Computed values

amorphous Al$_{2}$O$_{3}$ surface with an OH density of 7.2 nm⁻², reaction [C4H11O3Si]* + Mo(CO)6 → [C4H11O3Si]Mo(CO)5* + CO at a full inhibitor layer of butyltrihydroxysilane (bound by Si(nBu)(OH)3 + OH* → SiC4H11O3* + H2O; 3.6 per nm²), less one molecule per cell,, supercell area 1.11 nm², p$_{gas}$ = 10 Pa | transition-state theory on ωB97M-V//r²SCAN+rVV10 (remark: not checked against measurements; one patch of a glass that a learned potential made; the reference layer relaxed to a lower form; the slab has a lower form; with estimated vibrations) | Arrhenius activation energy for reaction from the adsorbed state (250 °C) 1.29 eV | common logarithm of the forward reaction rate coefficient (per second, from the adsorbed state) at 250 °C 0.1 | base-10 logarithm of the reverse rate coefficient in s⁻¹ at 250 °C 7.2 | log10 of the reaction probability at 250 °C -9.6